DFT results

With r2SCAN molecular dynamics, we obtain for the recoil ejection of Al from the surface of Al(110) without adsorbates (outward kick perpendicular to the surface on the Al atom (11 Al-Al surface bonds, 1.28 Å below the top atom), 0.90 nm² supercell at 0 K, one trajectory after 5.462 eV recoil) a perpendicular kinetic energy E_⊥ of Al at 8.59 fs of 5.06 eV, a perpendicular kinetic energy E_⊥ of Al at 17.82 fs of 4.46 eV, a perpendicular kinetic energy E_⊥ of Al at 25.88 fs of 4.28 eV, a perpendicular kinetic energy E_⊥ of Al at 35.66 fs of 4.23 eV, a perpendicular kinetic energy E_⊥ of Al at 43.9 fs of 4.03 eV and a perpendicular kinetic energy E_⊥ of Al at 54.2 fs of 3.55 eV.
With r2SCAN molecular dynamics, we obtain for the recoil ejection of Al from the surface of rearranged form of amorphous Al2O3 with F (kick along the outward normal to the Al atom, which has 3 Al-O and 1 Al-F bonds to the surface and lies 2.74 Å below the highest atom, 1.11 nm² cell at 0 K, one trajectory after a recoil of 20.64 eV) (remark: a learned potential made the glass) a perpendicular kinetic energy E_⊥ of Al at 40.81 fs of 5.31 eV, a perpendicular kinetic energy E_⊥ of Al at 48.31 fs of 4.65 eV, a perpendicular kinetic energy E_⊥ of Al at 57.94 fs of 4.07 eV and a perpendicular kinetic energy E_⊥ of Al at 68.18 fs of 3.63 eV.